Computed values

DFT (r2SCAN) run on amorphous In-Ga-O with In:Ga = 2:1, O atom (neighbours Ga at 1.91 Å (which has 5 O), In at 2.00 Å (5 O), In at 2.11 Å (6 O); 2.51 Å from the defect) at interstitial H (charge -1; as H on metal; nearest metals In at 1.8 Å, In at 1.9 Å, In at 2.9 Å, In at 3.0 Å and Ga at 3.7 Å) (remark: not checked against measurements; a learned potential made the glass; usually not the lowest form at this charge; without the cell's charged background, about 0.2 eV higher per unit of positive charge; with the core hole its sign may differ) finished: initial-state O 1s binding-energy shift (relative to its element's mean in the defect-free film) = -0.79 eV, initial-state O 1s binding-energy shift (relative to the same atom without the defect) = -0.76 eV